Calculated properties

At the r²SCAN+rVV10 level, a single Ir atom adsorbed on monolayer 1T-PtSe2 (remark: this method missed its lab check on metal adatoms; one such structure, met by chance) shows an adsorption energy referenced to the free atom, for the incorporated or reconstructed state of -4.475 eV.